r2SCAN run on Ti2BiSrO6 (space group Fm-3m) finished: ΔH_f = -2.79 eV/atom
r²SCAN+U run on bismuth zinc titanate (space group I4mm) finished: ΔH_f = -1.99 eV/atom
r2SCAN run on Ta4Cu2O11 (space group Ama2) finished: ΔH_f = -2.58 eV/atom
r²SCAN+rVV10 run on ordered ZnTe0.75Se0.25 (space group P-43m) finished: ΔH_f = -0.59 eV/atom
r2SCAN run on MgB2C2 (space group Cmce) finished: ΔH_f = -0.23 eV/atom
r²SCAN+U run on FeMn2O3 (space group I-4m2) finished: ΔH_f = -1.77 eV/atom
r2SCAN run on Sn5Cu2Pt4Hf4ScSrSb (space group P3m1) finished: ΔH_f = -0.92 eV/atom
r2SCAN run on Cu3PS4 (space group I-42m) finished: ΔH_f = -0.36 eV/atom